DFT results

Calculations on Au4SiP8 [I41/a] with HSE06 hybrid DFT yield a theoretical least direct gap of 1.58 eV, a theoretical band gap with spin-orbit coupling of 1.22 eV and a theoretical least direct gap with spin-orbit coupling of 1.56 eV.